Computed values

Compound, Symmetry, System, Theory, Electron band mass [m0]
CdZn₂In₂O₆, R3m, -1.6% (11-20) biaxial strain, PBE, 0.13
Be3ZnO4, Amm2, -, RPBE, 0.46